DFT results

r²SCAN run on ScGaO3 in P6_3/mmc finished: hydrogenic acceptor ionization energy EA = 66.76 meV, hydrogenic acceptor radius = 5.3 angstrom, hydrogenic donor binding energy = 16.31 meV, hydrogenic donor radius = 21.1 angstrom, total (electronic + ionic) dielectric constant ε0 for screening of a point charge = 21.0
r²SCAN run on orthorhombic lanthanum indium oxide in Pnma finished: hydrogenic acceptor ionization energy EA = 63.75 meV, hydrogenic donor binding energy = 14.93 meV, hydrogenic donor radius = 19.4 angstrom, total (electronic + ionic) dielectric constant ε0 for screening of a point charge = 24.5
r²SCAN+rVV10 run on cubic perovskite barium zirconium oxide finished: hydrogenic acceptor ionization energy EA = 23.96 meV, hydrogenic acceptor radius = 5.8 angstrom, total (electronic + ionic) dielectric constant ε0 for screening of a point charge = 49.9
r²SCAN+rVV10 run on Sr3SnSe4 in I-43m finished: hydrogenic acceptor ionization energy EA = 29.42 meV, hydrogenic acceptor radius = 9.6 angstrom, total (electronic + ionic) dielectric constant ε0 for screening of a point charge = 27.0